- NbOI2-type monolayer NbOI2, at +2% strain along the metal-oxygen chain axis with the other axis held, uniform polarization reversal at fixed lattice, s is the path length over all atoms: r2SCAN+rVV10 (remark: not checked against measurements) energy relative to the start at s = 0.06 Å 6.9 meV per 8-atom cell, energy relative to the start at s = 0.12 Å 38.9 meV per 8-atom cell, energy relative to the start at s = 0.2 Å 70.6 meV per 8-atom cell, energy relative to the start at s = 0.3 Å 26.0 meV per 8-atom cell, energy relative to the start at s = 0.38 Å 10.5 meV per 8-atom cell